First-principles data

When the (10-10) surface plane of Y6GaSn2 in P-62m, No. 189 (21.3-Å-thick slab) is calculated with r²SCAN+SOC, the N(E) within ~0.2 eV of EF is 1.288 states/eV per atom.
When Fe substituting for Mn in PdBi2MnO6 in R3 (1 in 4) is calculated with r²SCAN+rVV10 (remark: not the ground state; doubtful: the cells may be in different spin or electronic states, so their differences needn't come from the stated change), the substitution energy E_sub is 1.88 eV.
We ran HISS on the (010) surface plane of Ca6O5F in C2/m, No. 12 (5.1-Å-thick slab) and found that its N(E) within ~0.2 eV of EF is 0.275 states/eV per atom.
We ran r²SCAN on the (010) surface plane of FrLi2As in Pmmn, No. 59 (7.0-Å-thick slab) and found that its surface energy is 0.34 J/m2.
When a (001) slab of La3Pt3P2 (roughly 8 angstroms thick, using the ordered phase's crystallographic axes, outermost platinum atoms replaced by palladium) is calculated with GGA-PBEsol, the mean distance to the closest neighbouring atom is 2.636 Å, the out-of-plane distance between the outermost atoms is 5.922 Å and the substituent–host nearest-neighbor distance in the film is 2.306 Å.
We ran r²SCAN on AgPd7Al in Imm2, No. 44 and found that its N(E) within ~0.4 eV of EF is 0.828 states/eV per atom and its mixing enthalpy with respect to I4/mmm Pd8Al and I4/mmm Ag8Al is -24.39 meV/atom.
When Na2SeS in P63mc is calculated with DFT-LDA (remark: doubtful), the harmonic mean of the directional hole effective masses is 0.542 m₀.
When PtCu3 in Pm-3m is calculated with GGA-PBEsol, the lattice parameter a is 3.667 Å. In the lab, it shows a = 3.682 Å (ordered Cu3Au type).